DFT results

- NaFeCmWO6 in P2_1, No. 4: r2SCAN+U theoretical energy gap 1.99 eV